r²SCAN molecular dynamics run on reconstructed amorphous SiO2 with OH, plus 1.4 HCl per nm², recoil ejection of H2O from the surface, centre-of-mass kick of 1.096 eV on H2O away from the surface along its normal, not covalently bonded, O lying 2.30 Å below the highest atom, 1.45 nm² cell, 0 K, single run (remark: may be off, as the trajectory didn't conserve energy well; a learned potential made the glass) finished: H2O height at 128.91 fs relative to its initial position = 3.51 Å, H2O height at 155.91 fs relative to its initial position = 4.02 Å